At the r2SCAN+rVV10 level, PdGeS₃ (C2/m, #12) shows a volume of 21.4 Å³/atom.